Computed values

Calculations on BaMoO3(SeO3) (P21/c) with r²SCAN shifted to the HSE06 gap yield a n(0) of 2.02, an optical dielectric constant of 4.07, an optical constant n at 589 nm of 2.07, a double refraction at long wavelengths of 0.187, a birefringence Δn at 589 nm of 0.208 and an Abbe coefficient of 27.

Calculations on LaAgMo2O8 (P-3m1) with r²SCAN shifted to the HSE06 gap yield a n(0) of 1.91, an optical dielectric constant of 3.66, an optical constant n at 589 nm of 1.96, a double refraction at long wavelengths of 0.035, a birefringence Δn at 589 nm of 0.029 and an Abbe coefficient of 28.

Calculations on Rb4Re6S13 (C2/c) with r²SCAN+rVV10 shifted to the HSE06 gap yield a n(0) of 2.64, an optical dielectric constant of 6.96, an optical constant n at 589 nm of 2.92, a double refraction at long wavelengths of 0.107, a birefringence Δn at 589 nm of 0.175 and an optical absorption edge at 1 μm⁻¹ (direct transitions only) of 2.38 eV.

Calculations on C17H15CdNO6 (C2/c) with r²SCAN+rVV10 shifted to the HSE06 gap yield a n(0) of 1.77, an optical dielectric constant of 3.13, an optical constant n at 589 nm of 1.82, a double refraction at long wavelengths of 0.377, a birefringence Δn at 589 nm of 0.435 and an Abbe coefficient of 22.

With r²SCAN shifted to the HSE06 gap+SOC, we obtain for Ag3IrF6 (P21/c) a n(0) of 1.81, an optical dielectric constant of 3.29, an optical constant n at 589 nm of 1.83, a double refraction at long wavelengths of 0.023, a birefringence Δn at 589 nm of 0.011 and an optical absorption edge at 1 μm⁻¹ (direct transitions only) of 1.78 eV.

With r²SCAN+rVV10 shifted to the HSE06 gap, we obtain for NaScSn2Cl8 (P2/m) a n(0) of 1.98, an optical dielectric constant of 3.90, an optical constant n at 589 nm of 2.05, a double refraction at long wavelengths of 0.026, a birefringence Δn at 589 nm of 0.042 and an Abbe coefficient of 16.

With r²SCAN shifted to the HSE06 gap, we obtain for RbNpGeO5 (C2/c) a n(0) of 1.87, an optical dielectric constant of 3.51, an optical constant n at 589 nm of 1.92, a double refraction at long wavelengths of 0.086, a birefringence Δn at 589 nm of 0.091 and an Abbe coefficient of 25.

With r²SCAN+rVV10 shifted to the HSE06 gap, we obtain for MgB4O5(OH)4·7H2O (P-1) a n(0) of 1.48, an optical dielectric constant of 2.18, an optical constant n at 589 nm of 1.49, a double refraction at long wavelengths of 0.036, a birefringence Δn at 589 nm of 0.036 and an Abbe coefficient of 91. In experiments on MgB4O5(OH)4·7H2O (P-1), the refractive index is 1.485 (hungchaoite, at 589 nm, single value for anisotropic crystal).